Relaxed structures from a DFT study of interstitial C in a stack of amorphous HfO2 between TiN(001) electrodes

They can include metastable forms and reference structures, such as a clean host or a free molecule. Learned potentials proposed many of the starting structures, and made any amorphous part.

A periodic cell (CHf53N65O106Ti65), relaxed in r2SCAN:
290
Lattice="10.79 0 0 0 10.79 0 -0.3902 -0.1193 27.2244" pbc="T T T"
N 0.32 0.303 0.048
Ti 2.398 0.71 0.038
N 4.479 1.15 0.044
Ti 1.618 4.915 0.044
Ti 5.701 5.711 0.017
N 7.775 6.139 0.043
N 1.147 6.928 0.024
Ti 3.246 7.329 0.046
Ti 6.537 1.667 0.056
N 8.624 1.981 0.059
Ti 10.694 2.303 0.079
Ti 8.165 4.062 0.054
Ti 9.85 6.54 0.075
Ti 7.321 8.131 0.057
Ti 0.748 9.03 0.102
Ti 4.872 9.873 0.069
Ti 9.069 10.766 0.101
Ti 0.318 0.322 2.147
N 2.396 0.728 2.117
Ti 4.47 1.147 2.117
N 6.541 1.569 2.124
Ti 8.62 1.982 2.142
N 10.699 2.386 2.115
Ti 1.996 2.795 2.086
N 4.053 3.223 2.08
Ti 6.121 3.63 2.084
N 8.198 4.054 2.12
Ti 10.285 4.474 2.079
N 1.568 4.869 2.107
Ti 3.621 5.295 2.087
N 5.707 5.709 2.083
Ti 7.784 6.13 2.132
N 9.862 6.537 2.141
Ti 1.152 6.935 2.125
N 3.226 7.362 2.103
Ti 5.309 7.782 2.118
N 7.369 8.205 2.113
Ti 9.441 8.599 2.078
N 0.737 9.023 2.146
Ti 2.813 9.439 2.066
N 4.878 9.86 2.125
Ti 6.943 10.299 2.064
N 9.036 10.697 2.137
N 0.316 0.313 4.25
Ti 2.388 0.729 4.24
N 4.463 1.148 4.233
Ti 6.541 1.548 4.241
N 8.613 1.971 4.233
Ti 10.689 2.388 4.202
N 1.975 2.803 4.212
Ti 4.046 3.226 4.207
N 6.122 3.634 4.202
Ti 8.2 4.051 4.218
N 10.277 4.463 4.215
Ti 1.57 4.871 4.22
N 3.634 5.29 4.216
Ti 5.697 5.709 4.21
N 7.788 6.124 4.227
Ti 3.22 7.374 4.204
N 5.3 7.785 4.203
Ti 7.38 8.209 4.228
N 9.451 8.614 4.242
Ti 0.73 9.038 4.213
N 2.808 9.449 4.229
Ti 4.882 9.859 4.221
N 6.957 10.275 4.224
Ti 9.868 6.545 4.264
N 1.15 6.957 4.253
Ti 9.034 10.679 4.256
N 6.535 1.55 6.337
Ti 8.595 1.971 6.328
Ti 1.956 2.806 6.326
N 4.039 3.215 6.325
Ti 6.115 3.61 6.306
N 8.198 4.036 6.321
Ti 10.292 4.457 6.324
N 5.713 5.705 6.297
Ti 7.81 6.108 6.334
N 3.237 7.374 6.288
Ti 5.332 7.81 6.276
N 7.392 8.198 6.335
N 0.726 9.048 6.349
N 4.884 9.869 6.34
Ti 0.306 0.333 6.35
N 2.377 0.742 6.351
Ti 4.457 1.164 6.369
N 10.675 2.386 6.356
N 1.558 4.875 6.371
Ti 3.631 5.265 6.353
N 9.873 6.533 6.355
Ti 1.139 6.967 6.376
Ti 9.463 8.607 6.383
Ti 2.793 9.463 6.382
Ti 6.963 10.274 6.363
N 9.027 10.685 6.376
Ti 3.322 7.359 8.275
Ti 2.314 0.804 8.409
Ti 6.539 1.528 8.398
Ti 4.056 3.292 8.403
N 6.115 3.616 8.355
Ti 8.195 3.96 8.381
N 10.261 4.435 8.422
Ti 5.731 5.728 8.355
Ti 9.847 6.465 8.405
N 5.32 7.788 8.387
Ti 7.362 8.23 8.397
Ti 4.919 9.805 8.403
N 0.287 0.349 8.469
N 4.439 1.179 8.528
N 8.559 1.947 8.489
Ti 10.637 2.419 8.524
N 1.949 2.79 8.463
Ti 1.502 4.764 8.477
N 3.645 5.326 8.528
N 7.78 6.093 8.48
C 1.155 6.943 8.534
Ti 0.724 9.05 8.458
N 2.852 9.508 8.453
N 6.948 10.244 8.537
Ti 9.009 10.704 8.46
N 9.479 8.617 8.565
N 1.721 7.537 9.596
O 8.156 4.007 10.433
O 5.742 5.71 10.388
O 10.336 2.288 10.484
O 7.599 8.132 10.478
O 2.416 0.532 10.605
O 6.484 1.274 10.572
O 4.085 3.321 10.57
O 1.703 5.069 10.578
Hf 7.697 5.943 10.639
O 9.803 6.482 10.574
Hf 2.707 9.081 10.622
O 0.603 9.48 10.55
O 4.759 9.992 10.598
Hf 4.374 1.363 10.704
O 8.925 10.676 10.708
Hf 3.777 5.34 10.751
Hf 9.691 8.506 11.127
Hf 0.283 0.631 11.289
Hf 8.269 2.174 11.257
O 3.637 7.361 11.313
Hf 6.736 9.869 11.281
Hf 0.576 5.589 12.146
O 5.745 8.518 12.608
O 8.359 9 12.645
O 7.638 6.109 12.685
O 10.557 7.444 12.705
O 1.297 1.431 12.818
O 4.153 1.604 12.773
O 9.579 1.575 12.816
O 7.221 3.042 12.757
O 4.26 5.35 12.835
O 2.585 9.245 12.821
O 6.986 0.279 12.948
O -0.095 9.969 12.902
O 10.03 4.363 12.974
O 1.887 4.009 13.095
Hf 4.017 7.483 13.303
O 1.889 6.59 13.54
Hf 2.763 0.407 13.735
Hf 3.791 3.568 13.705
Hf 7.228 7.774 13.827
Hf 8.96 10.659 13.829
Hf 7.795 4.474 13.886
Hf 0.384 2.899 14.006
Hf 0.855 8.453 14.116
O 5.523 7.138 14.703
O 4.41 10.282 14.725
Hf 6.089 0.712 14.775
O 2.453 2.171 14.864
O 7.359 9.412 15.014
O 5.012 2.342 15.141
O 8.033 1.175 15.192
O 6.306 4.672 15.15
O 2.952 7.891 15.203
O 1.737 10.137 15.186
O 9.013 3.847 15.358
O 8.211 6.533 15.366
O 9.872 9.582 15.383
O -0.097 1.523 15.5
O 3.461 4.514 15.498
O 0.615 4.606 15.473
Hf 2.069 5.979 15.614
O 0.299 7.145 15.779
Hf 9.774 5.508 16.415
Hf 6.24 6.203 16.412
Hf 3.773 9.408 16.465
Hf 3.546 2.607 16.613
O 6.189 -0.045 16.739
Hf 9.034 2.283 16.658
Hf 0.405 10.621 16.66
Hf 8.037 9.625 16.927
O 3.308 0.659 17.096
O 4.812 7.764 17.13
O 9.344 0.426 17.45
O 7.363 2.408 17.68
O 10.201 3.625 17.715
O 7.711 5.254 17.715
O 2.115 6.375 17.69
O 1.99 9.292 17.725
O 5.04 5.209 17.829
O 7.283 7.863 17.839
O 2.38 3.598 18
O 10.143 9.098 18.003
O 1.033 1.095 18.13
O 4.946 2.52 18.05
O 10.079 6.407 18.281
Hf 0.813 7.749 18.545
O 4.496 9.872 18.507
Hf 5.956 0.82 18.674
Hf 6.41 3.847 18.695
O 7.566 10.399 18.853
Hf 3.302 5.229 18.953
Hf 2.683 0.106 19.062
Hf 0.691 2.881 19.128
Hf 5.405 8.095 19.059
Hf 8.333 6.515 19.41
Hf 9.523 10.384 19.595
O 9.76 1.596 19.82
O 3.815 7.047 19.946
O 6.84 2.115 20.083
O 6.403 6.635 20.099
O 0.71 10.036 20.112
O 4.443 1.012 20.206
O 4.705 4.217 20.237
O 7.629 4.543 20.25
O 8.656 8.481 20.198
O 1.962 1.635 20.43
O 2.079 4.366 20.413
O 1.165 7.089 20.407
O 10.349 3.829 20.554
O 5.959 9.339 20.624
O 3.06 9.646 20.773
Hf 8.544 2.806 20.877
O 9.381 6.255 21.201
Hf 3.443 2.847 21.485
Hf 0.457 5.357 21.512
Hf 5.756 5.375 21.68
Hf 1.507 -0.017 21.837
Hf 2.797 7.64 21.772
Hf 7.658 9.065 21.846
Hf 4.72 10.447 21.817
O 9.065 10.62 21.801
O 3.295 0.962 22.568
O 4.979 3.503 22.701
O 4.175 6.172 22.669
O 6.659 7.242 22.651
O 8.419 2.372 22.788
O 1.724 6.239 22.839
O 4.273 8.672 22.792
O 2.219 3.549 22.947
O 1.707 9.115 22.925
O 7.092 4.783 23.016
O 6.444 10.386 22.959
O 0.541 1.215 23.05
O 10.081 4.801 23.117
Hf 8.553 6.199 23.063
O 9.001 8.205 23.106
Hf 9.435 0.986 23.592
Hf 2.957 5.232 24.305
Hf 5.175 7.553 24.306
Hf 5.936 3.593 24.598
Hf 1.724 2.383 24.655
O 5.125 5.552 24.991
O 3.085 7.257 24.991
Hf 2.327 9.274 24.959
O 8.568 10.517 24.962
O 6.113 1.614 25.07
O 10.353 2.299 25.059
O 3.611 3.303 25.093
Hf 9.842 4.311 25.101
O 1.195 4.554 25.149
O 9.254 6.386 25.054
O 6.944 8.281 25.118
Hf 9.212 8.47 25.116
O 4.545 9.543 25.131
Hf 6.397 10.447 25.063
O 2.126 0.5 25.163
O 7.859 3.887 25.239
O 0.344 8.926 25.219
N 1.606 2.636 27.064
N 5.725 3.556 27.061
N 2.43 9.293 27.131
Ti 3.671 3.091 27.199
N 9.903 4.332 27.204
N 3.239 5.18 27.17
N 4.919 7.653 27.187
N 9.037 8.517 27.218
N 6.564 10.209 27.176

A periodic cell (CHf53N65O106Ti65), relaxed in r2SCAN:
290
Lattice="10.79 0 0 0 10.79 0 -0.3902 -0.1193 27.2244" pbc="T T T"
N 0.318 0.301 0.047
Ti 2.395 0.707 0.036
N 4.478 1.149 0.044
Ti 1.617 4.914 0.042
Ti 5.699 5.709 0.016
N 7.773 6.138 0.042
N 1.145 6.926 0.028
Ti 3.244 7.329 0.045
Ti 6.535 1.669 0.054
N 8.621 1.98 0.059
Ti 10.694 2.303 0.077
Ti 8.163 4.061 0.052
Ti 9.847 6.539 0.073
Ti 7.32 8.129 0.056
Ti 0.748 9.029 0.101
Ti 4.87 9.874 0.069
Ti 9.068 10.764 0.101
Ti 0.315 0.321 2.146
N 2.393 0.726 2.116
Ti 4.468 1.145 2.118
N 6.539 1.567 2.123
Ti 8.619 1.979 2.142
N 10.697 2.384 2.115
Ti 1.993 2.793 2.088
N 4.051 3.221 2.079
Ti 6.119 3.628 2.083
N 8.196 4.053 2.119
Ti 10.283 4.472 2.077
N 1.565 4.866 2.104
Ti 3.619 5.293 2.087
N 5.706 5.707 2.083
Ti 7.781 6.129 2.129
N 9.859 6.535 2.14
Ti 1.149 6.932 2.132
N 3.224 7.361 2.1
Ti 5.307 7.781 2.119
N 7.366 8.203 2.112
Ti 9.439 8.598 2.077
N 0.736 9.022 2.145
Ti 2.811 9.436 2.062
N 4.875 9.858 2.124
Ti 6.941 10.298 2.064
N 9.033 10.694 2.136
N 0.313 0.311 4.248
Ti 2.384 0.727 4.241
N 4.461 1.145 4.233
Ti 6.538 1.546 4.241
N 8.61 1.968 4.232
Ti 10.687 2.385 4.203
N 1.973 2.8 4.211
Ti 4.044 3.223 4.207
N 6.119 3.631 4.201
Ti 8.2 4.049 4.218
N 10.275 4.46 4.214
Ti 1.565 4.863 4.218
N 3.632 5.287 4.216
Ti 5.698 5.707 4.21
N 7.785 6.121 4.225
Ti 3.222 7.372 4.201
N 5.297 7.783 4.202
Ti 7.374 8.206 4.229
N 9.448 8.612 4.243
Ti 0.729 9.038 4.213
N 2.805 9.446 4.231
Ti 4.876 9.855 4.218
N 6.953 10.273 4.225
Ti 9.858 6.541 4.263
N 1.145 6.953 4.253
Ti 9.033 10.676 4.256
N 6.533 1.547 6.337
Ti 8.59 1.967 6.326
Ti 1.957 2.806 6.322
N 4.038 3.212 6.325
Ti 6.111 3.604 6.303
N 8.196 4.034 6.321
Ti 10.294 4.458 6.327
N 5.71 5.703 6.295
Ti 7.811 6.105 6.333
Ti 1.134 6.966 6.347
N 3.229 7.369 6.282
Ti 5.326 7.811 6.273
N 7.386 8.194 6.337
N 0.722 9.041 6.346
N 4.88 9.867 6.343
Ti 0.301 0.321 6.351
N 2.374 0.738 6.352
Ti 4.458 1.161 6.367
N 10.674 2.381 6.354
N 1.555 4.875 6.377
Ti 3.623 5.261 6.353
N 9.87 6.531 6.354
Ti 9.459 8.601 6.386
Ti 2.787 9.455 6.393
Ti 6.963 10.274 6.362
N 9.024 10.681 6.377
Ti 3.345 7.359 8.276
Ti 2.312 0.799 8.415
Ti 6.535 1.526 8.401
Ti 4.065 3.289 8.405
N 6.114 3.612 8.353
Ti 8.196 3.959 8.381
N 10.266 4.44 8.425
Ti 5.744 5.72 8.352
Ti 9.816 6.456 8.405
N 5.319 7.785 8.393
Ti 7.349 8.226 8.4
Ti 4.906 9.802 8.417
N 0.279 0.351 8.47
N 4.435 1.177 8.527
N 8.553 1.944 8.483
Ti 10.635 2.412 8.523
N 1.943 2.796 8.462
Ti 1.504 4.731 8.491
N 3.641 5.326 8.52
N 7.79 6.092 8.479
N 1.15 6.929 8.483
Ti 0.711 9.082 8.46
N 2.843 9.494 8.454
N 6.944 10.243 8.534
Ti 9.006 10.706 8.465
N 9.487 8.607 8.572
C 1.663 7.471 9.596
O 8.148 4.005 10.43
O 5.74 5.704 10.38
O 10.326 2.296 10.48
O 7.599 8.129 10.478
O 2.413 0.545 10.6
O 6.48 1.282 10.569
O 4.085 3.328 10.564
O 1.695 5.037 10.56
O 9.793 6.471 10.566
Hf 2.683 9.055 10.623
O 0.588 9.528 10.552
O 4.765 9.996 10.594
Hf 4.366 1.365 10.71
Hf 3.771 5.362 10.743
Hf 7.691 5.94 10.652
O 8.912 10.683 10.705
Hf 9.703 8.505 11.117
Hf 0.284 0.653 11.302
Hf 8.26 2.175 11.264
O 3.671 7.368 11.338
Hf 6.741 9.874 11.28
Hf 0.58 5.61 12.132
O 5.757 8.532 12.619
O 8.369 9.009 12.639
O 7.634 6.111 12.688
O 10.539 7.449 12.713
O 1.303 1.45 12.824
O 4.153 1.606 12.775
O 9.58 1.584 12.818
O 7.221 3.053 12.763
O 4.266 5.351 12.835
O 2.58 9.246 12.833
O 6.995 0.293 12.943
O -0.085 9.983 12.917
O 10.04 4.384 12.971
O 1.891 4.022 13.094
Hf 4.03 7.492 13.313
O 1.888 6.601 13.537
Hf 2.76 0.409 13.738
Hf 3.79 3.575 13.701
Hf 7.242 7.784 13.828
Hf 8.965 10.666 13.832
Hf 7.797 4.481 13.895
Hf 0.387 2.92 14.013
Hf 0.861 8.459 14.109
O 5.54 7.141 14.706
O 4.412 10.288 14.725
Hf 6.091 0.718 14.771
O 2.455 2.178 14.869
O 7.361 9.422 15.011
O 5.016 2.349 15.139
O 8.033 1.182 15.194
O 6.318 4.673 15.166
O 2.962 7.894 15.209
O 1.74 10.139 15.194
O 9.031 3.849 15.351
O 8.223 6.536 15.365
O 9.865 9.59 15.394
O -0.095 1.527 15.498
O 3.468 4.522 15.497
O 0.624 4.61 15.478
Hf 2.076 5.987 15.613
O 0.305 7.151 15.783
Hf 9.784 5.515 16.415
Hf 6.25 6.213 16.416
Hf 3.777 9.416 16.467
Hf 3.551 2.616 16.61
O 6.191 -0.037 16.737
Hf 9.038 2.288 16.656
Hf 0.407 10.627 16.661
Hf 8.041 9.633 16.924
O 3.316 0.667 17.099
O 4.819 7.773 17.131
O 9.347 0.435 17.457
O 7.368 2.413 17.68
O 10.205 3.629 17.715
O 7.72 5.258 17.716
O 2.122 6.381 17.69
O 1.995 9.299 17.728
O 5.047 5.219 17.832
O 7.291 7.867 17.836
O 2.385 3.604 18
O 10.145 9.103 18.003
O 1.038 1.101 18.129
O 4.95 2.53 18.05
O 10.086 6.411 18.282
Hf 0.818 7.755 18.543
O 4.501 9.879 18.509
Hf 5.958 0.828 18.67
Hf 6.416 3.853 18.693
O 7.565 10.402 18.853
Hf 3.307 5.234 18.95
Hf 2.687 0.113 19.061
Hf 0.695 2.887 19.126
Hf 5.409 8.101 19.058
Hf 8.338 6.52 19.407
Hf 9.524 10.389 19.593
O 9.765 1.6 19.825
O 3.821 7.053 19.947
O 6.844 2.121 20.081
O 6.409 6.642 20.099
O 0.711 10.038 20.112
O 4.447 1.021 20.208
O 4.708 4.222 20.237
O 8.657 8.487 20.198
O 7.632 4.55 20.251
O 1.964 1.639 20.43
O 2.083 4.371 20.412
O 1.169 7.094 20.406
O 10.352 3.834 20.552
O 5.959 9.343 20.627
O 3.062 9.652 20.773
Hf 8.548 2.811 20.877
O 9.386 6.261 21.199
Hf 3.446 2.85 21.48
Hf 0.461 5.362 21.509
Hf 5.759 5.38 21.676
Hf 1.507 -0.013 21.834
Hf 2.799 7.644 21.768
Hf 7.658 9.068 21.844
Hf 4.72 10.453 21.817
O 9.065 10.623 21.802
O 3.295 0.968 22.569
O 4.979 3.507 22.701
O 4.178 6.177 22.668
O 6.66 7.246 22.651
O 8.42 2.375 22.788
O 1.727 6.242 22.837
O 4.269 8.679 22.796
O 2.22 3.553 22.944
O 1.706 9.118 22.923
O 0.54 1.218 23.048
O 7.094 4.787 23.015
O 6.444 10.389 22.96
O 10.083 4.803 23.115
Hf 8.556 6.201 23.059
O 9.001 8.208 23.106
Hf 9.433 0.986 23.588
Hf 2.957 5.232 24.3
Hf 5.174 7.554 24.303
Hf 1.724 2.382 24.646
Hf 5.935 3.594 24.594
O 5.123 5.551 24.99
O 3.084 7.256 24.991
Hf 2.328 9.274 24.953
O 8.568 10.517 24.962
O 6.112 1.615 25.07
O 10.355 2.299 25.059
O 3.61 3.302 25.092
Hf 9.841 4.31 25.098
O 1.195 4.553 25.148
O 9.253 6.386 25.052
O 6.943 8.281 25.119
Hf 9.211 8.471 25.115
O 4.544 9.543 25.133
Hf 6.397 10.447 25.062
O 2.125 0.5 25.163
O 7.859 3.885 25.238
O 0.344 8.924 25.219
N 1.605 2.635 27.068
N 5.723 3.555 27.06
N 2.429 9.292 27.128
Ti 3.669 3.089 27.197
N 9.902 4.332 27.202
N 3.236 5.179 27.171
N 4.917 7.652 27.189
N 9.036 8.516 27.217
N 6.563 10.209 27.176

A periodic cell (CHf53N65O106Ti65), relaxed in r2SCAN:
290
Lattice="10.79 0 0 0 10.79 0 -0.3902 -0.1193 27.2244" pbc="T T T"
Ti 2.413 0.712 0.039
N 4.485 1.153 0.045
Ti 1.623 4.916 0.045
Ti 5.705 5.711 0.02
N 7.776 6.14 0.049
N 1.158 6.932 0.026
Ti 3.247 7.332 0.041
N 0.326 0.307 0.057
Ti 6.54 1.671 0.074
N 8.634 1.983 0.066
Ti 10.698 2.307 0.08
Ti 8.169 4.064 0.055
Ti 9.854 6.548 0.08
Ti 7.324 8.133 0.059
Ti 0.763 9.029 0.093
Ti 4.872 9.874 0.069
Ti 9.082 10.767 0.106
N 2.408 0.728 2.119
Ti 4.481 1.146 2.127
N 6.549 1.573 2.131
N 10.709 2.386 2.12
Ti 2.007 2.797 2.093
N 4.062 3.223 2.082
Ti 6.124 3.632 2.087
N 8.205 4.058 2.132
Ti 10.295 4.474 2.085
N 1.577 4.872 2.106
Ti 3.63 5.3 2.094
N 5.716 5.711 2.093
Ti 7.79 6.132 2.139
N 9.867 6.54 2.138
Ti 1.158 6.938 2.137
N 3.236 7.364 2.108
Ti 5.317 7.785 2.124
N 7.376 8.207 2.116
Ti 9.448 8.607 2.078
N 0.746 9.028 2.146
Ti 2.828 9.439 2.054
N 4.888 9.862 2.131
Ti 6.95 10.297 2.072
N 9.042 10.701 2.142
Ti 0.33 0.321 2.159
Ti 8.626 1.985 2.151
Ti 2.408 0.719 4.236
N 4.477 1.146 4.242
Ti 6.551 1.559 4.22
Ti 10.702 2.39 4.22
N 1.986 2.804 4.213
Ti 4.06 3.232 4.203
N 6.135 3.635 4.25
Ti 8.216 4.052 4.243
N 10.29 4.465 4.22
Ti 1.575 4.874 4.21
N 3.645 5.298 4.218
Ti 5.72 5.716 4.232
N 7.802 6.127 4.236
Ti 9.873 6.544 4.25
N 1.159 6.954 4.227
Ti 3.231 7.378 4.227
N 5.312 7.789 4.212
Ti 7.396 8.21 4.228
N 9.463 8.619 4.237
Ti 0.745 9.038 4.24
N 2.821 9.446 4.232
Ti 4.896 9.854 4.237
N 6.969 10.281 4.232
N 0.329 0.315 4.26
N 8.626 1.976 4.254
Ti 9.038 10.689 4.265
Ti 1.949 2.783 6.311
N 4.047 3.224 6.275
Ti 10.31 4.468 6.33
Ti 3.649 5.302 6.349
N 5.724 5.714 6.32
Ti 7.804 6.114 6.347
Ti 1.155 6.964 6.309
N 3.236 7.379 6.325
Ti 5.323 7.798 6.295
N 7.403 8.209 6.336
N 0.749 9.037 6.349
N 4.896 9.868 6.342
Ti 0.323 0.319 6.356
N 2.391 0.734 6.358
Ti 4.476 1.158 6.373
N 6.557 1.549 6.355
Ti 8.621 1.977 6.361
N 10.694 2.387 6.373
Ti 6.137 3.618 6.371
N 8.217 4.042 6.353
N 1.575 4.881 6.364
N 9.886 6.537 6.351
Ti 9.493 8.617 6.374
Ti 2.806 9.455 6.405
Ti 6.975 10.277 6.367
N 9.046 10.69 6.387
Ti 3.909 3.238 8.267
Ti 3.226 7.332 8.333
Ti 8.371 4.014 8.396
Ti 5.712 5.883 8.361
Ti 9.964 6.532 8.431
N 1.181 6.969 8.418
N 5.32 7.815 8.419
Ti 7.422 8.232 8.399
Ti 0.739 9.015 8.409
Ti 4.952 9.811 8.394
N 0.335 0.325 8.531
Ti 2.377 0.767 8.454
N 4.428 1.123 8.49
Ti 6.537 1.491 8.487
N 8.587 1.961 8.523
Ti -0.066 2.416 8.532
N 1.956 2.819 8.467
N 6.089 3.64 8.453
N 10.314 4.464 8.454
Ti 1.514 4.888 8.538
N 3.661 5.3 8.542
N 7.82 6.105 8.473
N 9.515 8.609 8.534
N 2.84 9.413 8.534
N 6.995 10.239 8.511
Ti 9.043 10.687 8.48
C 5.541 3.196 9.585
O 8.22 4.044 10.425
O 5.756 5.794 10.411
O 10.424 2.278 10.496
O 7.665 8.141 10.466
O 0.802 9.223 10.516
O 2.465 0.599 10.592
O 6.68 1.088 10.618
O 1.713 5.161 10.586
Hf 7.725 5.976 10.637
O 9.847 6.5 10.568
O 4.818 10.093 10.588
Hf 4.59 1.616 10.722
Hf 2.91 9.267 10.682
O 9.102 10.606 10.665
Hf 3.839 5.227 10.799
O 3.427 7.341 11.033
Hf 0.367 0.573 11.211
Hf 8.353 2.197 11.231
Hf 9.757 8.508 11.18
Hf 6.766 9.843 11.299
O 3.766 3.336 11.575
Hf 0.568 5.567 12.19
O 5.709 8.469 12.541
O 7.229 3.015 12.713
O 7.637 6.109 12.678
O 8.362 8.983 12.652
O 1.339 1.401 12.782
O 9.616 1.56 12.8
O 10.498 7.396 12.775
O 2.661 9.256 12.804
O -0.077 9.922 12.801
O 4.42 1.309 12.88
O 4.224 5.504 12.875
O 7.048 0.23 12.957
O 9.977 4.321 12.958
O 1.795 4.091 13.175
Hf 3.984 7.493 13.299
O 1.864 6.629 13.528
Hf 3.781 3.541 13.61
Hf 2.825 0.389 13.722
Hf 7.211 7.767 13.832
Hf 8.973 10.66 13.818
Hf 7.778 4.457 13.852
Hf 0.371 2.856 13.957
Hf 0.82 8.447 14.154
Hf 6.041 0.732 14.68
O 5.483 7.213 14.712
O 2.495 2.182 14.79
O 4.426 10.235 14.781
O 7.38 9.398 15.013
O 8.012 1.183 15.149
O 5.028 2.389 15.129
O 6.263 4.72 15.081
O 2.93 7.876 15.191
O 1.756 10.13 15.18
O 9.94 9.564 15.311
O 8.937 3.864 15.374
O 8.171 6.554 15.366
O -0.095 1.526 15.488
O 3.44 4.53 15.492
O 0.546 4.607 15.481
Hf 2.037 5.938 15.577
O 0.274 7.155 15.801
Hf 9.73 5.511 16.415
Hf 6.193 6.203 16.39
Hf 3.733 9.39 16.472
Hf 9.003 2.275 16.63
Hf 3.554 2.637 16.572
Hf 0.402 10.62 16.642
O 6.203 -0.006 16.724
Hf 7.97 9.645 16.934
O 3.271 0.681 17.087
O 4.769 7.748 17.144
O 9.317 0.408 17.407
O 7.354 2.42 17.68
O 10.166 3.614 17.709
O 7.673 5.273 17.705
O 2.094 6.359 17.667
O 1.964 9.296 17.731
O 5.016 5.198 17.816
O 7.241 7.881 17.855
O 4.929 2.533 18.035
O 2.36 3.584 17.99
O 10.134 9.1 17.99
O 0.989 1.082 18.138
O 10.046 6.398 18.285
Hf 0.792 7.729 18.511
O 4.485 9.886 18.494
Hf 5.938 0.836 18.652
Hf 6.392 3.856 18.689
Hf 3.276 5.223 18.929
O 7.546 10.422 18.871
Hf 2.666 0.123 19.049
Hf 0.663 2.882 19.108
Hf 5.374 8.1 19.06
Hf 8.303 6.528 19.403
Hf 9.518 10.386 19.573
O 9.727 1.598 19.804
O 3.787 7.044 19.94
O 6.814 2.132 20.079
O 6.375 6.64 20.101
O 0.691 10.05 20.125
O 4.426 1.024 20.202
O 4.687 4.221 20.233
O 7.611 4.555 20.246
O 8.644 8.491 20.193
O 1.947 1.643 20.426
O 2.062 4.371 20.405
O 1.142 7.093 20.389
O 10.333 3.829 20.551
O 5.941 9.335 20.631
O 3.049 9.653 20.767
Hf 8.523 2.81 20.866
O 9.357 6.261 21.198
Hf 3.432 2.849 21.464
Hf 0.441 5.366 21.493
Hf 5.745 5.372 21.67
Hf 1.495 -0.011 21.832
Hf 2.782 7.644 21.756
Hf 7.649 9.076 21.839
Hf 4.705 10.454 21.809
O 9.055 10.628 21.81
O 3.285 0.971 22.567
O 4.971 3.508 22.698
O 4.171 6.181 22.665
O 6.65 7.25 22.654
O 8.413 2.383 22.784
O 1.717 6.238 22.823
O 4.247 8.682 22.8
O 2.221 3.551 22.945
O 1.691 9.119 22.922
O 7.082 4.789 23.018
O 6.429 10.389 22.962
O 0.536 1.225 23.052
O 10.077 4.814 23.116
Hf 8.544 6.206 23.06
O 8.989 8.212 23.107
Hf 9.427 0.991 23.58
Hf 2.958 5.231 24.285
Hf 5.175 7.557 24.293
Hf 1.726 2.382 24.639
Hf 5.937 3.599 24.584
Hf 2.333 9.275 24.945
O 5.125 5.554 24.991
O 3.083 7.254 24.992
O 8.567 10.525 24.962
O 6.119 1.622 25.079
O 10.359 2.307 25.065
O 3.614 3.306 25.096
Hf 9.848 4.316 25.095
O 1.201 4.555 25.15
O 9.256 6.393 25.056
O 6.943 8.285 25.123
Hf 9.211 8.478 25.112
O 4.548 9.545 25.136
Hf 6.397 10.454 25.061
O 2.129 0.503 25.166
O 7.862 3.895 25.243
O 0.345 8.931 25.218
N 1.61 2.639 27.077
N 5.734 3.56 27.073
N 2.435 9.295 27.127
Ti 3.679 3.092 27.2
N 9.905 4.337 27.205
N 3.248 5.181 27.184
N 4.923 7.654 27.199
N 9.045 8.52 27.218
N 6.572 10.212 27.179
